First-principles data

Calculations on solid Zr(iPr-amd)2Cl2 (molecular crystal, space group P21/c, 8 formula units per primitive cell) with rev-vdW-DF2 yield a mean Zr-Cl bond length of 2.448 Å, a mean Zr-N bond length of 2.223 Å, a shortest intermolecular H-H contact of 1.95 Å, a shortest intermolecular Cl-H contact of 2.59 Å and a shortest intermolecular C-H contact of 2.60 Å.